Computed values

At the DFT (PBE) level, the (110) surface of Pd (Fm-3m) (4.2 Å film) shows a near-Fermi-level density of states (DOS, window half-width ≈ 0.2 eV) of 2.717 states/eV per atom.
According to DFT (PBEsol), a Mg-on-Ga substitution (site 1 of 2) in orthorhombic AlGa2Sb3 (C222_1, No. 20) (12.5% Mg substitution) has a theoretical largest Eg near the Fermi energy of 0.322 eV and a theoretical gap between the highest occupied and lowest unoccupied levels of 0.000 eV.